Calculated properties

PbSi$_7$C$_8$ [P3m1], uniaxial [0001] strain of -1% by PBE -> volume 11.3 Å³/atom